{"compound": "ordered Ge1.5Si1.5N4", "space_group": "R3, #146", "system": "neutral germanium-on-silicon antisite, 28-atom cell", "method": "PBE0", "calculated widest gap near the Fermi level [eV]": 5.052, "calculated gap between filled and empty levels [eV]": 5.052}
{"compound": "(11-20) PtAs2 surface", "space_group": "P-3m1, #164", "system": "9.0 Å film", "method": "PW91", "density of states within about 0.2 eV of the Fermi level [states/eV per atom]": 0.587}
{"compound": "InGaAlAs3", "space_group": "P63mc", "system": "(10-10) surface, 10.6 Å film", "method": "GGA-PBEsol", "ionization potential [eV]": 4.9}
{"compound": "(11-20) TiP-type HfP surface", "space_group": "P6_3/mmc, #194", "system": "5.4 Å film", "method": "r²SCAN", "surface energy [J/m²]": 1.8}
{"compound": "ordered Sn0.5Ge0.5Te", "system": "nanosheet", "method": "HSE", "remark": "doubtful", "ionization potential [eV]": 4.7}
{"compound": "Si", "system": "substitutional phosphorus atom, 6.25% P", "method": "GGA-PBEsol", "lattice constant a [Å]": 5.409, "mean distance from the doped site to its 4 nearest neighbours [Å]": 2.357, "change in volume per atom [%]": -1.425}
{"compound": "ordered Si0.5Sn0.5", "space_group": "Ama2, #40", "system": "neutral tin monovacancy (next to 2 Si and 2 Sn), 48-atom cell, Sn-rich", "method": "PET-OMat-S (machine-learned potential)", "formation energy [eV]": 0.3}
{"compound": "CdZnS2", "space_group": "P3m1", "method": "PET-OMAD-S (machine-learned potential)", "formation energy [eV per atom]": -0.7}
{"compound": "Y2ScGaN4", "space_group": "R-3m, #166", "system": "substitutional calcium on the yttrium site, 12.5% Ca", "method": "GGA-PBEsol", "calculated widest gap near the Fermi level [eV]": 0.621, "calculated gap between filled and empty levels [eV]": 0.000}
{"compound": "(010) TiSi surface", "space_group": "Cmmm, #65", "system": "6.3 Å film", "method": "GGA-PBEsol", "density of states within about 0.2 eV of the Fermi level [states/eV per atom]": 0.753}
{"compound": "(110) TiN surface", "system": "7.5 Å film", "method": "LDA", "work function [eV]": 3.4, "experimental value": "TiN (Fm-3m): work function 4.7 eV"}
{"compound": "CaZrPt6", "space_group": "P4/mmm", "system": "neutral Pt vacancy (next to 8 Pt and 4 Zr), 32-atom cell, from the pure elements", "method": "GGA-PBE", "formation energy [eV]": 1.8}
{"compound": "ordered W0.5Mo0.5Se2", "space_group": "Pmma, #51", "method": "rVV10", "formation energy [eV per atom]": -0.5}
{"compound": "ThOs2B2", "space_group": "Fddd, #70", "system": "substitutional zirconium on the thorium site, 1 in 6", "method": "r²SCAN", "substitution energy [eV]": 1.2}
{"compound": "LuYO2F2", "space_group": "R3m", "system": "S substituting for F (next to 3 F, 1 Lu, 3 O and 3 Y), 1 in 8", "method": "GGA-PBEsol", "net spin moment of the cell [μB]": 1, "largest spin moment on one atom [μB]": 0.427}
{"compound": "ordered Ga0.5Al0.5P", "space_group": "R3m, #160", "method": "GGA-PBE", "lattice constant a [Å]": 3.895, "lattice constant c [Å]": 19.08, "density [g/cm³]": 3.154, "mean distance to the nearest neighbour [Å]": 2.383, "shortest distance between two atoms [Å]": 2.382}